We ran LDA on the (110) surface of RuB2 (Pmmn) (4.9 Å film) (remark: doubtful: it includes the strain energy of another functional's geometry) and found that its surface energy σ is 2.56 J m-2.